Calculated properties

Q: What does r²SCAN give for a Zn atom (bonded to 4 O; 3.31 Å from the defect) at interstitial H (charge +1; as a hydroxyl; nearest metals Ga at 2.4 Å, In at 2.6 Å, Zn at 2.8 Å, Ga at 3.2 Å and Zn at 3.3 Å) in amorphous InGaZnO4 of low density (4.75 g/cm³) (remark: not checked against measurements; a learned potential made the glass; without the cell's charged background, about 0.2 eV higher per unit of positive charge; with the core hole its sign may differ)?
A: The initial-state contribution to the Zn 1s binding energy shift from the average over Zn atoms in the defect-free film is 0.35 eV and the Zn 1s binding energy shift in the initial-state approximation, relative to the same atom without the defect is 0.16 eV.